Relaxed structures from a DFT study of a Si dangling bond (backed by two Ge and one O) near the interface of HfO2/SiO2 on Si0.75Ge0.25(001) strained to Si

They can include metastable forms and reference structures, such as a clean host or a free molecule. Learned potentials proposed many of the starting structures, and made any amorphous part.

A reaction's end (FGe22H3Hf33O130Si100), relaxed in r2SCAN:
289
Lattice="10.8885 0 0 0 10.8885 0 1.0626 -0.3853 38.1647" pbc="T T T"
O 3.005 8.265 0.064
Si 4.017 3.69 0.197
O 8.37 8.044 0.159
Si 9.497 9.223 0.234
Si 1.993 6.981 0.346
Si 7.256 6.897 0.405
Si 7.504 1.753 0.476
Si 9.165 3.495 0.48
Si 3.907 9.283 0.931
Si 0.262 8.079 1.545
Si 5.681 2.679 1.634
Si 3.049 5.342 1.618
Si 8.503 10.868 1.637
Ge 0.122 2.554 1.654
Ge 5.696 8.044 1.746
Ge 2.783 0.189 1.817
Ge 8.332 5.298 1.756
Ge 1.576 4.011 2.974
Si 9.851 6.69 2.99
Ge 7.094 9.526 3.047
Si 4.427 1.298 3.102
Si 4.339 6.621 3.131
Si 1.587 9.371 3.061
Si 9.817 1.183 3.156
Si 6.949 3.986 3.151
Si 8.405 2.606 4.43
Ge 2.993 2.653 4.427
Si 0.252 5.359 4.423
Si 2.961 8.035 4.43
Ge 8.474 8.058 4.402
Si 0.302 10.745 4.498
Si 5.713 10.822 4.482
Si 5.695 5.349 4.554
Si 1.631 1.271 5.836
Si 7.071 1.273 5.817
Si 9.774 3.992 5.796
Si 1.606 6.696 5.79
Si 4.331 9.429 5.809
Si 9.803 9.422 5.823
Si 4.303 4.016 5.854
Si 7.079 6.735 5.85
Si 3.006 -0.064 7.194
Si 0.252 2.638 7.189
Ge 5.669 2.616 7.182
Ge 2.954 5.381 7.229
Si 8.451 5.374 7.191
Ge 0.237 8.03 7.195
Si 5.705 8.094 7.208
Ge 8.433 10.797 7.199
Si 4.336 1.272 8.612
Si 9.798 1.283 8.577
Si 1.583 4.003 8.592
Ge 7.044 4.03 8.573
Si 4.362 6.733 8.594
Si 9.763 6.702 8.624
Si 7.057 9.444 8.598
Ge 1.614 9.463 8.57
Si 11.093 -0.094 9.948
Si 2.994 2.694 9.935
Si 5.735 -0.059 9.963
Ge 8.403 2.614 9.982
Si 5.68 5.378 9.981
Si 11.135 5.358 9.98
Ge 3.008 8.092 9.995
Si 8.407 8.092 9.975
Si 1.603 1.302 11.172
Si 9.74 4.03 11.318
Si 7.028 6.744 11.322
Si 4.414 9.485 11.32
Si 7.041 1.261 11.426
Si 4.351 4.025 11.388
Si 1.6 6.723 11.355
Si 9.739 9.457 11.384
Ge 3.008 0.026 12.554
Ge 11.095 2.572 12.57
Ge 8.375 5.394 12.729
Si 3.017 5.453 12.727
Si 11.14 8.098 12.714
Si 8.377 -0.105 12.825
Si 5.703 2.65 12.797
Ge 5.721 8.113 12.771
Ge 1.596 3.995 13.902
Si 1.681 9.52 13.912
Si 9.8 1.245 14.095
Si 4.33 1.259 14.121
Si 9.781 6.773 14.109
Si 7.016 4.031 14.195
Si 4.266 6.846 14.206
Ge 7.066 9.448 14.369
Si 0.579 0.109 15.327
Si 2.673 2.437 15.258
Si 8.746 2.899 15.35
Si 10.96 5.137 15.258
Si 3.291 8.701 15.395
Si 5.094 10.341 15.439
Si 5.866 5.699 15.466
Si 8.283 7.766 15.642
O 1.606 1.306 15.768
O 9.86 4.026 15.826
O 7.101 6.676 15.915
H 0.849 5.743 16.359
O 3.082 3.264 16.593
O 8.207 2.136 16.692
O 11.216 10.183 16.733
H 5.347 -0.127 16.847
O 5.104 5.382 16.874
O 2.51 8.597 16.869
O 8.928 8.042 17.13
Si 1.302 9.31 17.715
O 6.512 3.56 18.02
Si 2.612 3.34 18.139
Si 7.875 2.698 18.173
O 10.042 5.869 18.156
O 1.089 3.94 18.259
Si 5.327 4.631 18.279
Si 9.806 7.458 18.373
O 11.246 8.194 18.407
O 2.698 1.857 18.748
O 9.248 3.43 18.678
O 3.851 4.174 18.807
Si 10.521 4.459 18.822
O 1.969 10.225 18.872
O 7.417 1.508 19.139
O 5.951 5.567 19.444
Si 2.067 0.729 19.699
O 9.013 7.714 19.792
O 0.565 1.264 20.045
O 6.654 10.076 20.147
Si 7.521 0.549 20.42
O 10.737 4.736 20.389
O 9.119 0.269 20.588
Si 6.379 5.202 20.964
O 2.921 0.566 21.055
Si 10.381 1.043 21.209
O 7.824 4.548 21.24
Si 9.198 8 21.381
Hf 5.983 8.815 21.485
O 5.274 4.173 21.597
O 6.371 6.678 21.656
O 10.362 8.975 21.729
O 7.074 1.217 21.812
O 3.24 5.776 21.819
O 10.021 2.431 22.047
Hf 9.709 4.478 21.988
O 4.123 8.253 22.013
O 9.327 6.597 22.245
O 7.855 8.581 22.204
O 2.841 3.158 22.321
Si 3.877 4.383 22.348
O 1.53 7.71 22.312
O 11.028 0.298 22.497
Si 2.998 7.207 22.52
O 5.373 10.303 22.739
Hf 3.138 1.056 22.958
O 11.279 4.837 23.299
Hf 0.678 9.257 23.278
Hf 7.574 6.664 23.481
O 2.569 9.971 23.455
Hf 6.565 0.874 23.698
O 4.896 1.991 23.736
O 1.574 1.838 23.89
O 3.825 4.622 24.006
O 6.453 5.041 23.967
Hf 10.419 1.564 24.113
O 8.846 4.892 24.105
O 8.394 2.013 24.158
O 3.337 7.236 24.196
O 5.864 7.653 24.167
Hf 1.828 3.854 24.328
Hf 4.421 9.223 24.286
O 11.447 7.863 24.817
Hf 10.416 6.068 24.879
O 8.714 7.492 24.929
O 10.613 10.628 24.888
Hf 5.021 5.961 25.127
O 6.198 10.18 25.056
O 3.697 0.377 25.203
Hf 7.487 3.64 25.157
O 10.982 3.102 25.407
O 1.364 5.514 25.616
O 6.567 1.708 25.702
Hf 4.526 2.244 25.868
O 2.7 3.045 26.055
O 5.573 4.052 26.077
Hf 2.138 7.353 26.165
O 3.697 8.809 26.185
O 6.673 6.327 26.46
O 9.773 6.045 26.748
O 3.744 6.061 26.656
O 8.576 9.815 26.672
Hf 6.796 -0.196 26.919
Hf 8.279 7.635 26.925
Hf 10.498 10.456 26.942
O 1.43 0.813 26.991
O 7.979 3.811 27.046
O 1.266 9.162 27.02
Hf 2.996 10.517 27.051
O 9.899 1.491 27.186
Hf 0.92 2.755 27.31
O 4.669 0.939 27.499
O 6.467 8.865 27.711
Hf 6.491 4.972 28.029
O 1.924 6.945 28.222
O 9.962 8.004 28.154
O 7.246 1.186 28.346
O 10.374 3.965 28.331
Hf 8.858 2.553 28.52
O 2.219 3.841 28.469
O 4.881 3.729 28.592
Hf 3.364 5.514 28.642
O 8.006 6.232 28.672
Hf 9.94 5.91 28.887
O 5.203 6.443 28.996
O 2.751 9.778 29.019
O 10.598 10.382 29.024
Hf 0.819 8.565 29.129
Hf 5.574 1.942 29.343
O 0.904 1.917 29.475
O 7.274 3.529 29.536
Hf 5.729 8.382 29.536
O 5.385 10.544 29.81
O 3.705 1.571 30.037
Hf 2.324 3.021 30.348
O 11.043 7 30.263
O 9.264 1.956 30.418
O 2.886 5.163 30.532
O 7.349 8.237 30.504
Hf 10.875 0.549 30.722
Hf 3.582 10.431 30.672
O 9.497 4.766 30.809
O 4.368 8.537 31.044
O 0.895 9.422 31.038
O 5.812 2.593 31.366
Hf 7.889 3.314 31.534
O 1.919 0.928 31.733
O 0.992 3.757 31.765
Si 10.52 4.593 32.036
Si 7.67 8.457 32.071
O 3.449 3.435 32.24
O 7.041 5.012 32.208
Hf 11.123 7.941 32.295
O 9.848 0.135 32.4
O 2.344 7.278 32.411
O 9.13 7.903 32.356
O 7.42 10.009 32.418
Si 4.802 2.67 32.648
Hf 2.459 5.248 32.597
O 7.764 1.75 32.739
O 11.184 5.874 32.753
O 6.453 7.661 32.894
O 3.159 9.909 32.86
Si 8.371 0.294 33.033
O 4.243 1.172 32.996
Si 2.716 0.557 33.133
O 9.617 3.691 33.091
O 4.673 6.013 33.068
Hf 4.007 8.022 33.105
Si 6.32 6.008 33.221
O 5.463 3.382 33.961
O 11.154 8.753 34.107
O 1.885 0.926 34.431
O 2.428 5.265 34.56
O 8.244 0.096 34.655
Si 9.891 3.527 34.746
O 7.094 5.925 34.658
O 11.46 3.1 34.921
O 3.379 7.687 34.971
O 8.775 2.541 35.341
O 9.547 4.983 35.326
Si 1.89 2.226 35.425
O 3.478 2.664 35.353
O 9.202 7.525 35.42
Si 5.108 2.837 35.478
Si 10.72 8.158 35.535
O 6.179 1.592 35.594
Si 8.415 6.119 35.592
Si 2.42 6.511 35.586
Si 7.791 1.274 35.662
O 11.784 6.987 35.882
O 5.438 3.753 36.793
O 10.792 9.2 36.81
O 1.618 1.889 36.954
O 2.886 5.941 37.039
O 7.847 5.971 37.111
O 8.109 0.799 37.166
H 10.589 3.608 37.303
F 2.777 -0.18 37.379
O 3.983 2.113 38.1
Si 2.591 1.234 38.153

A reaction's end (FGe22H3Hf33O130Si100), relaxed in r2SCAN:
289
Lattice="10.8885 0 0 0 10.8885 0 1.0626 -0.3853 38.1647" pbc="T T T"
O 2.791 2.828 0.106
Si 4.001 3.919 0.233
Si 7.327 6.728 0.241
O 8.007 8.191 0.185
Si 9.296 9.236 0.219
Si 1.942 7.12 0.29
Si 1.59 1.756 0.358
Si 7.474 1.86 0.501
Si 9.142 3.599 0.507
F 5.75 6.925 0.544
Si 0.136 8.155 1.49
Ge 2.829 0.06 1.565
Si 5.622 2.817 1.612
Si 8.443 0.092 1.652
Si 3.021 5.586 1.652
Ge 0.049 2.776 1.781
Ge 8.329 5.379 1.827
Ge 5.087 8.728 1.886
Si 4.232 1.434 2.965
Ge 1.512 4.276 3.005
Si 9.764 6.848 3.016
Si 1.422 9.579 2.961
Ge 6.963 9.696 3.025
Si 9.7 1.345 3.187
Si 6.829 4.137 3.155
Si 4.221 6.905 3.173
Si 5.542 0.126 4.431
Ge 2.876 2.805 4.378
Si 8.27 2.764 4.447
Ge 8.33 8.204 4.384
Si 2.771 8.264 4.423
Si 0.184 0.006 4.484
Si 0.149 5.546 4.469
Si 5.578 5.551 4.526
Si 1.526 1.421 5.812
Si 6.915 1.434 5.805
Si 9.666 4.141 5.8
Si 4.197 4.174 5.806
Si 1.475 6.9 5.816
Si 4.199 9.606 5.789
Si 9.67 9.579 5.8
Si 6.971 6.88 5.856
Si 2.896 0.101 7.191
Ge 8.291 0.056 7.171
Ge 5.545 2.788 7.177
Si 11.035 2.778 7.176
Ge 2.845 5.536 7.195
Si 8.346 5.521 7.195
Ge 10.982 8.202 7.211
Si 5.581 8.251 7.184
Si 4.229 1.426 8.609
Si 9.679 1.42 8.552
Si 1.48 4.151 8.57
Ge 6.94 4.176 8.573
Si 9.649 6.846 8.635
Si 4.255 6.873 8.574
Ge 1.503 9.619 8.566
Si 6.939 9.585 8.585
Si 10.975 0.052 9.938
Si 2.885 2.843 9.925
Si 5.626 0.079 9.957
Ge 8.3 2.748 9.974
Si 5.572 5.523 9.974
Si 11.034 5.494 9.973
Ge 2.899 8.226 9.98
Si 8.289 8.232 9.972
Si 1.496 1.442 11.156
Si 9.647 4.157 11.31
Si 1.503 6.851 11.349
Si 6.924 6.877 11.321
Si 4.315 9.606 11.313
Si 6.945 1.387 11.418
Si 4.251 4.159 11.38
Si 9.634 9.589 11.376
Ge 2.9 0.149 12.529
Ge 11.003 2.703 12.571
Ge 8.279 5.517 12.717
Si 2.92 5.576 12.726
Si 11.038 8.224 12.702
Si 8.28 0.019 12.824
Si 5.605 2.774 12.782
Ge 5.625 8.236 12.78
Ge 1.514 4.109 13.912
Si 1.594 9.633 13.896
Si 4.236 1.365 14.093
Si 9.722 1.354 14.088
Si 9.693 6.886 14.099
Si 6.936 4.136 14.181
Si 4.187 6.942 14.211
Ge 6.984 9.564 14.381
Si 0.499 0.21 15.327
Si 2.596 2.535 15.25
Si 8.666 3.002 15.339
Si 10.87 5.25 15.255
Si 3.209 8.798 15.367
Si 4.999 10.454 15.426
Si 5.794 5.787 15.47
Si 8.206 7.865 15.65
O 1.52 1.414 15.769
O 9.766 4.14 15.821
O 7.011 6.787 15.907
H 0.751 5.863 16.357
O 3.051 3.328 16.592
O 8.135 2.216 16.671
O 11.145 10.274 16.732
H 5.225 0.003 16.834
O 2.421 8.659 16.832
O 5.087 5.421 16.893
O 8.861 8.086 17.146
Si 1.234 9.38 17.695
Si 2.576 3.393 18.136
O 6.444 3.553 18.081
Si 7.835 2.725 18.178
O 1.047 3.978 18.232
O 10.008 5.916 18.176
Si 5.291 4.665 18.298
Si 9.755 7.504 18.378
O 11.181 8.267 18.398
O 2.678 1.911 18.749
O 9.207 3.472 18.663
O 3.802 4.235 18.817
Si 10.484 4.493 18.815
O 1.942 10.273 18.843
O 7.443 1.496 19.127
O 5.938 5.593 19.46
Si 2.064 0.763 19.688
O 8.976 7.735 19.81
O 0.567 1.288 20.06
O 6.675 10.06 20.141
Si 7.536 0.537 20.411
O 10.729 4.731 20.384
O 9.133 0.249 20.591
O 2.935 0.561 21.029
Si 6.399 5.183 20.963
Si 10.39 1.024 21.219
O 7.843 4.521 21.222
Si 9.199 7.981 21.4
Hf 6.014 8.786 21.471
O 5.301 4.142 21.587
O 6.405 6.65 21.677
O 10.38 8.935 21.743
O 7.085 1.199 21.806
O 3.265 5.738 21.816
Hf 9.723 4.448 21.992
O 4.165 8.209 22.041
O 10.034 2.404 22.068
O 9.33 6.567 22.247
O 7.866 8.567 22.235
O 2.872 3.12 22.32
Si 3.905 4.347 22.343
O 1.565 7.678 22.304
O 11.042 0.261 22.495
Si 3.027 7.164 22.525
O 5.397 10.263 22.733
Hf 3.171 1.009 22.94
O 11.31 4.792 23.298
Hf 0.708 9.214 23.28
O 2.599 9.935 23.443
Hf 7.595 6.618 23.502
Hf 6.596 0.823 23.695
O 4.922 1.936 23.746
O 1.61 1.784 23.882
O 3.857 4.581 24
O 6.487 4.981 23.968
Hf 10.453 1.512 24.122
O 8.877 4.841 24.107
O 8.427 1.953 24.165
O 3.361 7.185 24.2
O 5.893 7.59 24.207
Hf 1.865 3.801 24.32
Hf 4.453 9.17 24.283
O 11.484 7.804 24.814
Hf 10.453 6.009 24.882
O 8.756 7.431 24.944
O 10.662 10.571 24.891
O 6.247 10.115 25.041
Hf 5.058 5.893 25.137
O 3.743 0.301 25.216
Hf 7.52 3.58 25.162
O 11.026 3.047 25.41
O 1.403 5.453 25.615
O 6.601 1.639 25.704
Hf 4.565 2.164 25.881
O 2.741 2.981 26.045
O 5.608 3.979 26.083
Hf 2.178 7.287 26.16
O 3.741 8.739 26.187
O 6.732 6.228 26.468
O 3.783 5.995 26.661
O 8.629 9.739 26.675
O 9.818 5.962 26.758
Hf 8.324 7.553 26.937
Hf 10.548 10.381 26.944
Hf 6.84 10.602 26.909
O 1.487 0.74 27
O 1.308 9.085 27.023
O 8.026 3.72 27.051
Hf 3.047 10.436 27.065
O 9.959 1.416 27.173
Hf 0.974 2.681 27.303
O 4.723 0.846 27.509
O 6.53 8.766 27.704
Hf 6.538 4.874 28.04
O 1.968 6.869 28.223
O 9.999 7.915 28.171
O 7.303 1.089 28.337
O 10.425 3.873 28.337
Hf 8.911 2.457 28.514
O 2.276 3.765 28.464
O 4.934 3.616 28.603
Hf 3.405 5.448 28.645
O 8.051 6.135 28.695
Hf 9.986 5.816 28.894
O 5.262 6.342 28.992
O 2.795 9.679 29.025
O 10.656 10.303 29.029
Hf 0.859 8.476 29.131
Hf 5.639 1.839 29.35
O 0.979 1.825 29.501
O 7.33 3.419 29.543
Hf 5.822 8.276 29.543
O 5.458 10.42 29.803
O 3.777 1.446 30.05
Hf 2.423 2.926 30.331
O 11.099 6.898 30.261
O 9.318 1.836 30.408
O 2.964 5.079 30.535
O 7.439 8.168 30.526
Hf 10.947 0.453 30.741
Hf 3.658 10.303 30.669
O 9.575 4.627 30.835
O 4.445 8.4 31.026
O 0.942 9.314 31.045
O 5.883 2.468 31.383
Hf 7.973 3.175 31.53
O 1.995 0.795 31.768
O 1.112 3.639 31.756
Si 10.623 4.439 32.037
Si 7.761 8.345 32.099
O 3.535 3.327 32.22
O 7.122 4.872 32.187
Hf 11.211 7.814 32.294
O 9.914 0.066 32.428
O 2.431 7.161 32.421
O 9.218 7.774 32.364
O 7.509 9.883 32.501
Hf 2.546 5.129 32.609
Si 4.872 2.559 32.666
O 11.269 5.741 32.731
O 7.808 1.64 32.764
O 3.288 9.779 32.834
O 6.544 7.522 32.898
O 4.315 1.073 33.044
Si 8.443 0.2 33.081
Si 2.812 0.41 33.145
O 9.816 3.432 33.077
O 4.771 5.879 33.089
Hf 4.109 7.889 33.107
Si 6.422 5.866 33.214
O 5.463 3.301 33.996
O 11.233 8.707 34.079
O 2.009 0.664 34.488
O 2.455 5.165 34.576
O 7.272 5.745 34.61
O 8.317 0.056 34.71
Si 10.066 3.333 34.745
O 3.467 7.56 34.961
O 11.564 2.771 35.138
O 9.851 4.879 35.119
O 9.302 7.406 35.322
O 8.829 2.518 35.359
Si 8.659 5.933 35.444
O 3.523 2.485 35.476
Si 5.14 2.786 35.53
Si 10.774 8.116 35.501
Si 2.007 1.873 35.578
Si 2.471 6.42 35.596
Si 7.849 1.248 35.696
O 6.243 1.58 35.66
O 11.863 6.987 35.885
O 5.427 3.793 36.786
O 10.692 9.134 36.793
O 8.284 5.625 36.979
O 1.873 1.235 37.059
O 2.861 5.862 37.077
O 8.176 0.821 37.206
H 10.639 3.705 37.343
O 3.876 8.022 37.983
Si 5.091 9.166 38.086

A reaction's end (FGe22H3Hf33O130Si100), relaxed in HSE06:
289
Lattice="10.8885 0 0 0 10.8885 0 1.0626 -0.3853 38.1647" pbc="T T T"
O 3.007 8.265 0.09
Si 4.014 3.681 0.211
O 8.369 8.04 0.186
Si 9.498 9.213 0.248
Si 7.251 6.898 0.417
Si 1.995 6.98 0.354
Si 7.499 1.745 0.492
Si 9.156 3.482 0.502
Si 3.889 9.277 0.974
Si 5.676 2.669 1.649
Si 3.048 5.338 1.625
Si 0.264 8.071 1.557
Si 8.502 10.86 1.645
Ge 0.118 2.545 1.666
Ge 2.769 0.198 1.836
Ge 8.326 5.292 1.768
Ge 5.691 8.037 1.767
Ge 1.577 4.004 2.979
Si 9.854 6.68 2.996
Si 4.431 1.286 3.116
Si 4.341 6.606 3.143
Si 1.59 9.358 3.074
Ge 7.097 9.52 3.059
Si 9.818 1.167 3.165
Si 6.947 3.975 3.161
Ge 2.994 2.647 4.431
Si 8.407 2.596 4.431
Si 0.251 5.35 4.427
Si 2.965 8.023 4.436
Ge 8.478 8.048 4.406
Si 0.305 10.732 4.505
Si 5.715 10.811 4.492
Si 5.696 5.337 4.564
Si 1.632 1.262 5.839
Si 7.073 1.267 5.818
Si 9.774 3.983 5.797
Si 1.605 6.688 5.79
Si 4.332 9.419 5.813
Si 9.804 9.415 5.826
Si 4.302 4.009 5.859
Si 7.08 6.727 5.853
Si 3.008 -0.07 7.192
Si 0.253 2.631 7.187
Ge 5.67 2.608 7.183
Ge 2.953 5.375 7.23
Si 8.453 5.366 7.19
Ge 0.239 8.022 7.195
Si 5.707 8.087 7.208
Ge 8.434 10.79 7.199
Si 4.337 1.263 8.611
Si 9.8 1.277 8.574
Si 1.582 3.994 8.589
Ge 7.046 4.024 8.571
Si 4.364 6.726 8.591
Si 9.764 6.693 8.623
Si 7.057 9.436 8.595
Ge 1.616 9.456 8.568
Si 11.094 -0.101 9.941
Si 2.995 2.689 9.928
Si 5.738 -0.066 9.958
Ge 8.405 2.607 9.979
Si 5.68 5.372 9.974
Si 11.138 5.35 9.975
Ge 3.012 8.087 9.992
Si 8.409 8.086 9.967
Si 1.603 1.296 11.16
Si 9.743 4.026 11.31
Si 1.602 6.716 11.348
Si 7.028 6.74 11.308
Si 4.419 9.48 11.315
Si 7.041 1.254 11.42
Si 4.352 4.02 11.379
Si 9.74 9.452 11.374
Ge 3.011 0.024 12.542
Ge 11.097 2.565 12.558
Ge 8.376 5.393 12.712
Si 3.024 5.453 12.716
Si 11.141 8.094 12.7
Si 8.38 -0.112 12.813
Si 5.702 2.645 12.784
Ge 5.726 8.107 12.763
Ge 1.601 3.993 13.884
Si 1.683 9.514 13.895
Si 9.8 1.238 14.082
Si 4.332 1.256 14.109
Si 9.78 6.772 14.092
Si 7.017 4.03 14.173
Si 4.272 6.842 14.198
Ge 7.07 9.441 14.357
Si 2.674 2.434 15.243
Si 10.955 5.132 15.234
Si 0.583 0.105 15.306
Si 8.741 2.897 15.326
Si 3.296 8.7 15.375
Si 5.097 10.336 15.417
Si 5.877 5.695 15.454
Si 8.288 7.762 15.633
O 1.606 1.303 15.736
O 9.852 4.023 15.788
O 7.108 6.671 15.896
H 0.833 5.732 16.344
O 3.07 3.254 16.583
O 8.197 2.147 16.67
O 11.229 10.185 16.714
H 5.349 -0.136 16.826
O 5.127 5.366 16.862
O 2.522 8.605 16.852
O 8.934 8.036 17.119
Si 1.315 9.317 17.695
O 6.505 3.539 18.035
Si 2.606 3.344 18.126
Si 7.88 2.696 18.157
O 10.059 5.881 18.156
O 1.09 3.952 18.251
Si 5.331 4.621 18.271
Si 9.819 7.468 18.362
O 11.256 8.204 18.385
O 9.246 3.445 18.646
O 2.682 1.868 18.745
O 3.848 4.175 18.785
Si 10.521 4.464 18.812
O 1.978 10.231 18.853
O 7.454 1.495 19.12
O 5.948 5.556 19.439
Si 2.061 0.731 19.688
O 9.037 7.73 19.784
O 11.443 1.243 20.038
O 6.653 10.08 20.134
Si 7.521 0.548 20.411
O 10.721 4.718 20.381
O 9.114 0.261 20.607
O 2.913 0.577 21.042
Si 6.368 5.2 20.962
Si 10.379 1.036 21.209
O 7.809 4.551 21.252
Si 9.198 7.997 21.377
Hf 5.979 8.812 21.463
O 5.259 4.183 21.596
O 6.357 6.677 21.648
O 7.06 1.22 21.793
O 3.231 5.786 21.828
O 10.349 8.967 21.763
O 10.022 2.425 22.044
Hf 9.7 4.476 21.985
O 4.128 8.257 22.016
O 9.316 6.589 22.23
O 7.846 8.565 22.183
O 2.834 3.174 22.328
O 1.537 7.728 22.314
Si 3.868 4.395 22.353
O 11.032 0.3 22.497
Si 3 7.219 22.524
O 5.398 10.285 22.737
Hf 3.119 1.065 22.946
O 11.258 4.832 23.303
Hf 0.684 9.264 23.286
O 2.579 9.982 23.449
Hf 7.565 6.664 23.472
Hf 6.562 0.879 23.682
O 4.88 1.974 23.723
O 1.565 1.853 23.88
O 3.821 4.629 24.007
O 6.449 5.046 23.976
Hf 10.418 1.575 24.105
O 8.836 4.898 24.101
O 8.387 2.02 24.152
O 3.337 7.246 24.197
O 5.863 7.649 24.175
Hf 1.821 3.864 24.333
Hf 4.427 9.229 24.285
O 11.443 7.869 24.82
O 10.615 -0.242 24.89
Hf 10.406 6.074 24.876
O 8.707 7.482 24.924
Hf 5.02 5.961 25.136
O 6.194 10.195 25.057
O 3.689 0.382 25.212
Hf 7.479 3.646 25.162
O 10.983 3.1 25.41
O 1.356 5.525 25.606
O 6.556 1.72 25.681
Hf 4.518 2.24 25.853
O 2.693 3.049 26.05
O 5.566 4.055 26.082
Hf 2.135 7.359 26.167
O 3.686 8.819 26.18
O 6.668 6.33 26.47
O 3.735 6.071 26.659
O 9.767 6.054 26.748
O 8.581 9.817 26.671
Hf 6.803 -0.188 26.914
Hf 8.281 7.633 26.925
Hf 10.502 10.471 26.944
O 1.431 0.817 27.002
O 1.264 9.17 27.026
O 7.965 3.814 27.053
Hf 2.995 10.521 27.057
O 9.903 1.501 27.199
Hf 0.917 2.758 27.315
O 4.668 0.955 27.494
O 6.474 8.882 27.717
Hf 6.491 4.981 28.038
O 1.921 6.95 28.22
O 9.962 7.997 28.159
O 7.239 1.2 28.337
O 10.369 3.971 28.331
Hf 8.853 2.563 28.526
O 2.218 3.842 28.473
O 4.884 3.75 28.612
Hf 3.363 5.518 28.644
O 8.007 6.239 28.672
Hf 9.94 5.919 28.889
O 5.195 6.46 28.997
O 2.752 9.781 29.026
O 10.599 10.382 29.022
Hf 0.816 8.569 29.129
Hf 5.571 1.95 29.344
O 0.9 1.924 29.489
O 7.273 3.531 29.547
Hf 5.732 8.397 29.54
O 5.379 10.553 29.802
O 3.707 1.58 30.041
O 11.042 7.006 30.264
O 9.254 1.953 30.417
Hf 2.323 3.029 30.353
O 2.875 5.162 30.531
O 7.347 8.256 30.513
Hf 10.869 0.55 30.722
Hf 3.585 10.443 30.676
O 9.506 4.759 30.823
O 0.88 9.424 31.038
O 4.379 8.558 31.055
O 5.818 2.589 31.377
Hf 7.893 3.315 31.545
O 1.92 0.924 31.735
O 1.002 3.761 31.78
Si 10.529 4.592 32.048
Si 7.677 8.467 32.076
O 3.459 3.447 32.236
O 7.046 5.01 32.229
Hf 11.125 7.942 32.299
O 9.85 0.145 32.405
O 2.354 7.285 32.416
O 9.136 7.913 32.352
O 7.429 10.015 32.433
Hf 2.467 5.257 32.599
O 7.776 1.755 32.749
Si 4.802 2.672 32.651
O 11.194 5.877 32.75
O 6.467 7.666 32.898
O 3.163 9.918 32.862
Si 8.379 0.3 33.043
O 4.235 1.18 32.994
Si 2.713 0.562 33.134
O 9.63 3.698 33.108
O 4.688 6.03 33.076
Hf 4.014 8.031 33.111
Si 6.331 6.018 33.23
O 5.454 3.374 33.971
O 11.149 8.745 34.116
O 1.882 0.936 34.429
O 2.441 5.281 34.562
O 8.25 0.101 34.664
O 7.101 5.94 34.668
Si 9.897 3.528 34.762
O 11.465 3.106 34.939
O 3.392 7.698 34.977
O 9.538 4.976 35.347
Si 1.892 2.226 35.433
O 8.789 2.534 35.35
O 3.481 2.653 35.366
O 9.215 7.517 35.437
Si 5.109 2.828 35.488
Si 10.728 8.154 35.546
O 6.188 1.593 35.599
Si 8.417 6.121 35.608
Si 2.436 6.523 35.589
Si 7.799 1.276 35.671
O 11.802 6.994 35.888
O 5.435 3.735 36.808
O 10.795 9.187 36.827
O 1.619 1.89 36.959
O 2.897 5.955 37.043
O 7.843 5.982 37.121
O 8.107 0.807 37.178
H 10.58 3.586 37.322
F 2.778 -0.173 37.398
O 3.979 2.108 38.125
Si 2.585 1.241 38.159
